step CH3CH2I* → C2H5* + I* on DMBD-precovered Ru(0001) (1.3 DMBD/nm²), 1.59 nm² cell, dmbd: 2,3-dimethylbutadiene | harmonic transition-state theory on RPBE//rev-vdW-DF2 (remark: any barrier to entering the layer is left out; further bonds break past the saddle) | log10 of the reactive sticking coefficient at 300 °C, neglecting site blocking by the layer -2.7
reaction Mo(CH2CHCH2)Cp(CO)2* → Mo(CH2CHCH2)(CO)2* + (Cp)* on Mo(321) precovered with 1.8 CH2CHCH2 per nm², 1.67 nm² cell | harmonic transition-state theory on RPBE//rev-vdW-DF2 (remark: the layer rearranges into a higher form than its reference, and a lower one may exist; the search may have missed a lower arrangement of the layer; may be too fast, as any rise to the separated fragments isn't counted) | log10 of the reactive sticking coefficient at 300 °C, neglecting site blocking by the layer -0.8
surface step SiH3N(CH3)2* → N(CH3)2* + SiH3* on Si-terminated C54-TiSi2(111) with a preadsorbed Ti coverage of 17.6 nm⁻², 1.36 nm² cell | harmonic transition-state theory on rev-vdW-DF2 (remark: this method missed its lab check on clean surfaces' barriers; the program warned about an electronic state; may be too fast, as any rise to the separated fragments isn't counted) | base-10 logarithm of the reactive sticking coefficient at 300 °C 0.0
reaction SiH3N(CH3)2* → N(CH3)2* + SiH3* on Si-terminated NbSi2(10-12) precovered with 3.9 N(CH3)2 per nm², 1.53 nm² cell | harmonic transition-state theory on rev-vdW-DF2 (remark: this method missed its lab check on clean surfaces' barriers; the layer rearranges into a higher form than its reference, and a lower one may exist; the barrier may be far too high, as the top wasn't joined to the reactant; a lower path, on which other bonds change too, may exist; no saddle, as the path falls straight to the products; may be too fast, as any rise to the separated fragments isn't counted) | log10 of the reactive sticking coefficient at 300 °C, neglecting site blocking by the layer -13.5
surface reaction SiH2I2* → SiHI2* + H* on CsCl-type RuSi (110), Ru/Si-terminated, carrying 7.2 Cl per nm² beforehand, 0.97 nm² cell | harmonic transition-state theory on RPBE//rev-vdW-DF2 (remark: the surface itself rearranges; the layer rearranges into a higher form than its reference, and a lower one may exist; any barrier to entering the layer is left out) | log10 of the reactive sticking coefficient at 300 °C, neglecting site blocking by the layer -22.8
reaction SiH2I2* → SiHI2* + H* on Si-terminated PtSi(011) (axes b < a < c) precovered with 3.8 CH3 per nm², 1.58 nm² cell | harmonic transition-state theory on r2SCAN+rVV10//rev-vdW-DF2 (remark: the same calculation in rev-vdW-DF2 missed its lab check on clean surfaces' barriers; any barrier to entering the layer is left out) | log10 of the reactive sticking coefficient at 300 °C, neglecting site blocking by the layer -1.2
reaction Cu(P(CH3)3)(acac)* → Cu(P(CH3)3)* + acac* on Al-terminated θ-CuAl2(001) precovered with 8.2 O per nm², 1.83 nm² cell, acac: acetylacetonate | harmonic transition-state theory on RPBE//rev-vdW-DF2 (remark: the layer has a lower arrangement that the search missed; the saddle has no imaginary mode on a rigid slab; the surface itself rearranges; counts from the reactant's rearranged layer; the search may have missed a lower arrangement of the layer; any barrier to entering the layer is left out; the saddle is mainly another motion than the bond's breaking) | log10 of the reactive sticking coefficient at 300 °C, neglecting site blocking by the layer -0.3
the reaction SiCl4* → SiCl3* + Cl* on Co/Si-terminated CoSi(100) precovered with 3.2 Me-amd per nm², 1.56 nm² cell, Me-amd: N,N'-dimethylacetamidinate | harmonic transition-state theory on optB88-vdW//rev-vdW-DF2 (remark: the same calculation in rev-vdW-DF2 missed its lab check on clean surfaces' barriers; the layer has a lower arrangement that the search missed; the barrier may be too low, as DFT didn't follow the whole path; a lower path may have been missed; any barrier to entering the layer is left out; may be too fast, as any rise to the separated fragments isn't counted) | log10 of the reactive sticking coefficient at 300 °C, neglecting site blocking by the layer -0.5
TaCl5(ads) → TaCl4(ads) + Cl(ads) on TaSi2(10-12) (Si termination, Ta precoverage 17.7 nm⁻²), 1.53 nm² cell | harmonic transition-state theory on RPBE//rev-vdW-DF2 (remark: the layer has a lower arrangement that the search missed; the surface itself rearranges; may be too fast, as any rise to the separated fragments isn't counted) | base-10 logarithm of the reactive sticking coefficient at 300 °C 0.0
I elimination from adsorbed SiH2I2 to adsorbed SiH2I on Si-terminated RhSi(011) (MnP-type, lattice axes b < a < c) carrying 8.8 Cl/nm², 1.58 nm² cell | harmonic transition-state theory on optB88-vdW//rev-vdW-DF2 (remark: the same calculation in rev-vdW-DF2 missed its lab check on clean surfaces' barriers; a lower path may have been missed; any barrier to entering the layer is left out) | log10 of the reactive sticking coefficient at 300 °C, neglecting site blocking by the layer -8.1
*SiCl3OH decomposition to *SiCl3 + *OH over the Si-terminated (110) facet of Mo3Si already covered by 11.8 O adatoms per nm², 1.35 nm² cell | harmonic transition-state theory on r2SCAN+rVV10//rev-vdW-DF2 (remark: the same calculation in rev-vdW-DF2 missed its lab check on clean surfaces' barriers; the layer has a lower arrangement that the search missed; the surface itself rearranges; only an estimate, as no saddle converged) | log10 of the reactive sticking coefficient at 300 °C, neglecting site blocking by the layer -13.6
Rh(CH2CHCH2)3* dissociation into Rh(CH2CHCH2)2* and CH2CHCH2* on Rh(211) with 7.3 preadsorbed CO per nm², 1.78 nm² cell | harmonic transition-state theory on r2SCAN+rVV10//rev-vdW-DF2 (remark: the same calculation in rev-vdW-DF2 missed its lab check on clean surfaces' barriers; any barrier to entering the layer is left out; the slab's lower magnetic state isn't used; may be too fast, as any rise to the separated fragments isn't counted) | log10 of the reactive sticking coefficient at 300 °C, neglecting site blocking by the layer 0.0
reaction AlH(CH3)2* → Al(CH3)2* + H* on Al-terminated γ-TiAl(110) precovered with 17.5 F per nm², 1.37 nm² cell | harmonic transition-state theory on r2SCAN+rVV10//rev-vdW-DF2 (remark: the same calculation in rev-vdW-DF2 missed its lab check on clean surfaces' barriers; the layer has a lower arrangement that the search missed; the barrier may be too high, as the path starts above the reactants' lowest state; the surface itself rearranges; the layer rearranges into a higher form than its reference, and a lower one may exist; the search may have missed a lower arrangement of the layer; may include a further rebuilding of the surface; any barrier to entering the layer is left out; the slab's lower magnetic state isn't used) | log10 of the reactive sticking coefficient at 300 °C, neglecting site blocking by the layer -4.4
reaction SiCl4* → SiCl3* + Cl* on Ni-terminated δ-Ni2Si(100) (axes b < a < c) precovered with 2.9 PF3 per nm², 1.05 nm² cell | harmonic transition-state theory on RPBE//rev-vdW-DF2 (remark: the layer rearranges into a higher form than its reference, and a lower one may exist; any barrier to entering the layer is left out; the saddle is mainly another motion than the bond's breaking) | log10 of the reactive sticking coefficient at 300 °C, neglecting site blocking by the layer -16.6
the reaction HCOOH* → COOH* + H* on Ir(211) precovered with 9.1 CO per nm², 1.09 nm² cell | harmonic transition-state theory on RPBE//rev-vdW-DF2 (remark: any barrier to entering the layer is left out) | log10 of the reactive sticking coefficient at 300 °C, neglecting site blocking by the layer -17.2
elementary step Al(N(CH3)2)3(ads) → Al(N(CH3)2)2(ads) + N(CH3)2(ads) on F-precovered RuAl(100) (Al termination, 11.2 F nm⁻²), 1.61 nm² cell | harmonic transition-state theory on r2SCAN+rVV10//rev-vdW-DF2 (remark: the same calculation in rev-vdW-DF2 missed its lab check on clean surfaces' barriers; the barrier may be too high, as the path starts above the reactants' lowest state; the layer rearranges into a higher form than its reference, and a lower one may exist; the search may have missed a lower arrangement of the layer; any barrier to entering the layer is left out; may be too fast, as any rise to the separated fragments isn't counted) | log10 of the reactive sticking coefficient at 300 °C, neglecting site blocking by the layer 0.0
ScBr3* → ScBr2* + Br* on Al-precovered Al/Sc-terminated Al3Sc(111) (16.4 Al/nm²), 1.16 nm² cell | harmonic transition-state theory on RPBE//rev-vdW-DF2 (remark: the barrier may be too high, as the path starts above the reactants' lowest state; may be too fast, as any rise to the separated fragments isn't counted) | base-10 logarithm of the reactive sticking coefficient at 300 °C 0.0
the reaction Ni(dmap)2* → Ni(dmap)* + dmap* on Al/Ni-terminated NiAl(110) precovered with 4.9 C2H5 per nm², 1.64 nm² cell, dmap: 1-dimethylamino-2-propoxide | harmonic transition-state theory on rev-vdW-DF2 (remark: this method missed its lab check on clean surfaces' barriers; the layer rearranges into a higher form than its reference, and a lower one may exist; any barrier to entering the layer is left out; the saddle is mainly another motion than the bond's breaking; may be too fast, as any rise to the separated fragments isn't counted; DFT didn't follow the whole path) | log10 of the reactive sticking coefficient at 300 °C, neglecting site blocking by the layer -8.1
Co(CO)3(NO)* → Co(CO)3* + NO* on the Al/Co-terminated CoAl(110) surface with 14.3 preadsorbed Al atoms/nm², 0.91 nm² cell | harmonic transition-state theory on r2SCAN+rVV10//rev-vdW-DF2 (remark: the same calculation in rev-vdW-DF2 missed its lab check on clean surfaces' barriers; the surface itself rearranges; only an estimate, as no saddle converged; the slab's lower magnetic state isn't used; may be too fast, as any rise to the separated fragments isn't counted) | base-10 logarithm of the reactive sticking coefficient at 300 °C 0.0
bond scission in Ni(PF3)4* to give Ni(PF3)3* and PF3* on the NiSi(111) slab terminated by Ni and Si and precovered with silicon at 13.0 atoms/nm², 1.54 nm² cell | harmonic transition-state theory on RPBE//rev-vdW-DF2 (remark: the surface itself rearranges; the search may have missed a lower arrangement of the layer) | base-10 logarithm of the reactive sticking coefficient at 300 °C -16.5
the reaction Al(acac)(CH3)2* → Al(CH3)2* + acac* on Pt(111), acac: acetylacetonate | harmonic transition-state theory on rev-vdW-DF2 (remark: this method missed its lab check on barriers; a reactant or product has no intact minimum; further bonds break past the saddle) | base-10 logarithm of the reactive sticking coefficient at 300 °C 0.0
AlCl3(ads) → AlCl2(ads) + Cl(ads) on Al3Ti(110) (Al termination, I precoverage 6.4 nm⁻²), 1.4 nm² cell | harmonic transition-state theory on rev-vdW-DF2 (remark: this method missed its lab check on clean surfaces' barriers; the layer has a lower arrangement that the search missed; the saddle has no imaginary mode on a rigid slab; getting through the layer probably has a higher barrier; the saddle is mainly another motion than the bond's breaking; may be too fast, as any rise to the separated fragments isn't counted) | log10 of the reactive sticking coefficient at 300 °C, neglecting site blocking by the layer -10.3
elementary step W(CH3)6* → W(CH2)(CH3)5* + H* on Si-terminated WSi2(112) (tetragonal phase) at an initial H* coverage of 7.2 nm⁻², 1.24 nm² cell | harmonic transition-state theory on RPBE//rev-vdW-DF2 (remark: any barrier to entering the layer is left out; only an estimate, as no saddle converged; may be too fast, as any rise to the separated fragments isn't counted) | log10 of the reactive sticking coefficient at 300 °C, neglecting site blocking by the layer -18.4
reaction AlH3(N(CH3)3)* → AlH2(N(CH3)3)* + H* on Al/Ir-terminated IrAl(110) precovered with 2.9 PF3 per nm², 1.02 nm² cell | harmonic transition-state theory on r2SCAN+rVV10//rev-vdW-DF2 (remark: the same calculation in rev-vdW-DF2 missed its lab check on clean surfaces' barriers; may be too fast, as any rise to the separated fragments isn't counted) | log10 of the reactive sticking coefficient at 300 °C, neglecting site blocking by the layer 0.0